r²SCAN gives α-magnesium hydride (under 3 GPa) (remark: doubtful) a CTE perpendicular to c at room temperature of 2.135 ppm/°C and a Grüneisen coefficient at a temperature of 300 K of 0.332.